First-principles data

Task: estimate the r2SCAN result for Rh₃Mg₂Si (space group Cmmm).
Answer: mean atomic volume 13.8 Å³/atom

Task: estimate the r2SCAN result for Sn₃PtBa (space group I4mm).
Answer: mean atomic volume 27.2 Å³/atom